{"formula": "RbMn2P2H", "sg": "Cmcm", "xc": "r2SCAN meta-GGA", "net magnetization [μB/atom]": 0.00}
{"formula": "hexagonal Ni₂AlSi", "sg": "P6₃/mmc", "xc": "r2SCAN meta-GGA", "net magnetization [μB/atom]": 0.00}